Compound	Space group	Theory	Distance to the next valence band of its spin [eV]
RbMoF4	P21/c	r²SCAN+U	0.03